Crystal  Space group  Method  Remark  Result
RuOF3  No. 19  r2SCAN and HSE06  signs depend on the cell's orientation  piezo constant e14 0.09 C m⁻²; piezo constant e25 0.23 C m⁻²; piezo constant e36 0.09 C m⁻²
SnPtSe  No. 198  r²SCAN  signs depend on the cell's orientation  piezo constant e14 -0.05 C m⁻²
Sn2Zn2Sb3P  No. 5  r2SCAN+rVV10 and r2SCAN  signs depend on the cell's orientation  piezo constant e34 -0.04 C m⁻²; piezo constant e36 -0.05 C m⁻²
NiAsO3  P1  r2SCAN+U and HSE06  signs depend on the cell's orientation  piezo constant e31 0.11 C m⁻²; piezo constant e32 -0.32 C m⁻²; piezo constant e33 -0.47 C m⁻²; piezo constant e34 -0.27 C m⁻²; piezo constant e35 0.12 C m⁻²; piezo constant e36 0.19 C m⁻²